Computed values

formula  system  functional  remark  result
a Si vacancy near the interface of Al2O3 on 4H-SiC(0001)  0.8 Å into the 4H-SiC from interface 1, the Si face, (0001), of 4H-SiC against Al2O3, at a site bonded to 3 C + 1 O, Fermi level at the VBM of 4H-SiC, against Si  DFT-r2SCAN  one site in one model; the defect moves or rebonds away from this site; not checked against measurements  formation energy of the +2 charge state 4.84 eV; formation energy of the +1 charge state 6.38 eV
COOH* on CO-precovered Mo(110), 10.7 CO nm⁻²  slab cell with a surface area of 1.12 nm²  optB88-vdW//rev-vdW-DF2  the same calculation in rev-vdW-DF2 missed its lab check on clean surfaces  formation energy referenced to gas-phase H₂O, CH₄ and H₂ 1.54 eV; shift in adsorption energy vs. the clean surface (positive if weaker) 1.03 eV
SiH2I adsorbed on Si-terminated NiSi2(111) precovered with 15.6 Ni per nm²  1.15 nm² cell  RPBE//rev-vdW-DF2  the same calculation in rev-vdW-DF2 missed its lab check on clean surfaces  formation energy referenced to gas-phase SiH₄, HI and H₂ -2.02 eV; shift in adsorption energy vs. the clean surface (positive if weaker) -1.09 eV
CH3N(CH2)CH2 adsorbed on Al-terminated Ni2Al3(10-11)  -  RPBE//rev-vdW-DF2  the same calculation in rev-vdW-DF2 missed its lab check  formation energy referenced to gas-phase CH₄, NH₃ and H₂ 2.74 eV
silicon vacancy (V_Si) in the vicinity of the Si(001)-HfSiO₄ interface  depth 1.8 Å into Si measured from interface 1, the upper Si(001) face facing HfSiO₄, site bonded to 4 Si, Fermi energy at the Si VBM, μ_Si referenced to Si  DFT-r2SCAN  one site in one model; a nearby site is lower; a lower state of another sort isn't counted; the defect moves or rebonds away from this site; its rebonding leaves an atom further out short of a bond; not converged with the cell's size; not checked against measurements  formation energy of the -1 charge state 3.39 eV
SiH2I adsorbed on Si-terminated PtSi(011) (axes b < a < c) precovered with 3.8 CH3 per nm²  slab cell with a surface area of 1.58 nm²  RPBE//rev-vdW-DF2  the same calculation in rev-vdW-DF2 missed its lab check on clean surfaces  formation energy referenced to gas-phase SiH₄, HI and H₂ -1.11 eV; shift in adsorption energy vs. the clean surface (positive if weaker) 0.11 eV
acac adsorbed on Al/Ru-terminated RuAl(110)  acac: acetylacetonate  optB88-vdW//rev-vdW-DF2  the same calculation in rev-vdW-DF2 missed its lab check  formation energy referenced to gas-phase CH₄, H₂O and H₂ 3.27 eV
H interstitial near the o-Hf₀.₅Zr₀.₅O₂(100)/a-Al₂O₃ interface  1.4 Å into the amorphous Al2O3 from interface 1, bonded to 1 O at charge +1, bonded to 1 Hf + 1 Zr at charge -1, Fermi level at the VBM of orthorhombic Hf0.5Zr0.5O2, against H2 molecules  DFT-r2SCAN  one site in one model; the H stays a proton, with its electrons on the stack's own atoms; not checked against measurements  formation energy of the 0 charge state 1.54 eV
gallium substituting for hafnium near the interface of amorphous HfO₂ on amorphous InGa₃Zn₂O₈  5.8 Å into the amorphous HfO2 from interface 2, at a site bonded to 7 O, Fermi level at the VBM of amorphous InGa3Zn2O8, against α-Ga and hcp Hf  HISS  one site in one model; includes a wider rearrangement of the stack; a hybrid's energy for a metal is a doubtful reference; not checked against measurements  formation energy of the -1 charge state 8.78 eV
Rh(100) with adsorbed CF₃C(O)₂CHC(CF₃)O  -  RPBE//rev-vdW-DF2  the same calculation in rev-vdW-DF2 missed its lab check  formation energy w.r.t. H₂O(g) + CH₄(g) + HF(g) + H₂(g) 12.64 eV
adsorbed Co(CO)₂ on CoAl(110) (mixed Al/Co termination, Al(CH₃) precoverage 6.6 nm⁻²)  slab cell with a surface area of 0.91 nm²  RPBE//rev-vdW-DF2  the same calculation in rev-vdW-DF2 missed its lab check on clean surfaces; the layer rearranges into a higher form than its reference, and a lower one may exist; an adsorbed state may be short-lived  formation energy taking Co(s), CH₄(g), H₂O(g) and H₂(g) as the reference states 3.99 eV
H_i point defect near the interface of a-Y₂O₃ on a-SiO₂  host a-SiO₂, depth from interface 1: 2.0 Å, bonded neighbors: 1 O at q = +1, 1 Si at q = -1, Fermi level: VBM of a-Y₂O₃, reservoir: H₂ molecules  HISS  one site in one model; includes a wider rearrangement of the stack; not converged with the cell's size; not checked against measurements  formation energy of the -1 charge state 3.80 eV
O_i point defect near the interface of a-HfO₂ on a-InGaZnO₄  5.9 Å into the amorphous InGaZnO4 from interface 2, bonded to 1 In + 1 O + 1 Zn at charge 0, bonded to 1 Ga + 1 In + 1 Zn at charge -2, Fermi level at the VBM of amorphous InGaZnO4, against O2 molecules  HISS  one site in one model; its depth differs with its charge; not checked against measurements  formation energy of the -1 charge state 3.67 eV; formation energy of the -2 charge state 5.50 eV
SiHCl₂ adsorbed on the Si-terminated NbSi₂(10-12) surface pre-covered by 5.2 I nm⁻²  slab cell with a surface area of 1.53 nm²  RPBE//rev-vdW-DF2  the same calculation in rev-vdW-DF2 missed its lab check on clean surfaces  formation energy referenced to gas-phase HCl, SiH₄ and H₂ -1.03 eV; shift in adsorption energy vs. the clean surface (positive if weaker) 0.52 eV
SiH₃SiH₂ adsorbate on CoSi₂(111) (Si termination) precovered with diisopropyl-diazabutadiene at 0.7 nm⁻²  1.49 nm² cell, iPr-dad: 1,4-diisopropyl-1,4-diazabutadiene  r²SCAN+rVV10//rev-vdW-DF2  the same calculation in rev-vdW-DF2 missed its lab check on clean surfaces  formation energy w.r.t. SiH₄(g) + H₂(g) -1.20 eV
atomic H adsorbed on Ru/Si-terminated CsCl-type RuSi(110) precovered with 12.3 H per nm²  slab cell with a surface area of 0.97 nm²  optB88-vdW//rev-vdW-DF2  the same calculation in rev-vdW-DF2 missed its lab check on clean surfaces  formation energy referenced to gas-phase H₂ 0.05 eV; shift in adsorption energy vs. the clean surface (positive if weaker) 0.24 eV
interstitial-type O defect near the interface of a monoclinic HfO₂(001) layer on non-crystalline SiO₂  5.2 Å into the amorphous SiO2 from interface 2, bonded to 1 O + 2 Si at charge +1, bonded to 2 Si at charge -2, Fermi level at the VBM of monoclinic HfO2, against O2 molecules  DFT-HSE06  one site in one model; the defect moves or rebonds away from this site; not converged with the cell's size; not checked against measurements  formation energy of the -2 charge state 6.21 eV
interstitial C near the interface of nitrided SiO2 on the polar faces of 4H-SiC  0.6 Å into the amorphous SiO2 from interface 2, the C face, (000-1), of 4H-SiC against nitrided SiO2, bonded to 1 C + 1 O at charge +2, bonded to 1 C + 1 O + 1 Si at charge -2, Fermi level at the VBM of 4H-SiC, against graphite  DFT-r2SCAN  one site in one model; includes a wider rearrangement of the stack; the defect moves or rebonds away from this site; not checked against measurements  formation energy of the -1 charge state 4.85 eV; formation energy of the -2 charge state 8.49 eV
CH₂ adsorbed on Ir(111) with an Cl precoverage of 7.8 nm⁻²  slab cell with a surface area of 1.03 nm²  r²SCAN+rVV10//rev-vdW-DF2  the same calculation in rev-vdW-DF2 missed its lab check on clean surfaces; the layer rearranges into a higher form than its reference, and a lower one may exist; the search may have missed a lower arrangement of the layer  formation energy w.r.t. CH₄(g) + H₂(g) 1.47 eV
In_P near the Al₂O₃/In-terminated InP(001) interface  1.1 Å into the InP from interface 2, the lower cation-terminated (001) face of InP against Al2O3, at a site bonded to 4 In, Fermi level at the VBM of InP, against tetragonal In and black P  HISS  one site in one model; includes a wider rearrangement of the stack; a hybrid's energy for a metal is a doubtful reference; not checked against measurements  formation energy of the +4 charge state -0.87 eV; formation energy of the +3 charge state -0.68 eV; formation energy of the +2 charge state -0.49 eV; formation energy of the +1 charge state 0.78 eV; formation energy of the 0 charge state 1.71 eV; formation energy of the -2 charge state 4.93 eV
O vacancy near the interface of a nitrogen-treated SiO₂ layer on Si(001)  a-SiO₂, 5.4 Å from interface 1, 2-Si-bonded site, E_F at Si VBM, chemical potential from the O₂ molecule  HISS  one site in one model; not checked against measurements  formation energy of the 0 charge state 5.47 eV
H_i point defect near the interface of a-Al₂O₃ on a-Si₃N₄  depth of 3.8 Å in amorphous Si₃N₄ from interface 2, 1 N neighbor(s) in charge state +1, 1 Si neighbor(s) in charge state -1, E_F = E_VBM of a-Si₃N₄, referenced to molecular H₂  DFT-HSE06  one site in one model; its rebonding leaves an atom further out short of a bond; the H stays a proton, with its electrons on the stack's own atoms; not checked against measurements  formation energy of the 0 charge state 1.15 eV
O_i point defect near the interface of a-Al₂O₃ on a-SiO₂  2.6 Å into the amorphous Al2O3 from interface 1, bonded to 1 Al + 1 Si at charge +1, bonded to 1 Al + 1 Si at charge -2, Fermi level at the VBM of amorphous Al2O3, against O2 molecules  DFT-HSE06  one site in one model; includes a wider rearrangement of the stack; the defect moves or rebonds away from this site; not converged with the cell's size; its depth differs with its charge; not checked against measurements  formation energy of the -1 charge state 2.52 eV
SiH₂CH₃ adsorbate on the Si termination of TiSi₂(111) (C54 structure) with an existing titanium adlayer of 17.6 atoms nm⁻²  slab cell with a surface area of 1.36 nm²  RPBE//rev-vdW-DF2  the same calculation in rev-vdW-DF2 missed its lab check on clean surfaces; the program warned about an electronic state; an adsorbed state may be short-lived  formation energy referenced to gas-phase CH₄, SiH₄ and H₂ -1.05 eV; shift in adsorption energy vs. the clean surface (positive if weaker) -1.39 eV